DFT results

compound, space group, theory, K0 [GPa]
lanthanum cobalt nickel carbide La2CoNiC, P4/mmm, HSE06, 99
silver germanide Ag2Ge3, P63/mmc, PBEsol, 84
SrAuSeF, P4/nmm, PBEsol, 67
intermetallic W4Ni, I4/m, SevenNet-l3i5 (machine-learned potential), 260
intermetallic W4NbMo5, P4/mmm, PET-OMat-S (machine-learned potential), 260
Si3CO8, C2, PBEsol, 58
thallium indium bismuth hydride TlInBiH, P3m1, rev-vdW-DF2, 25
ytterbium silver phosphide YbAg2P2, P-3m1, PBEsol, 89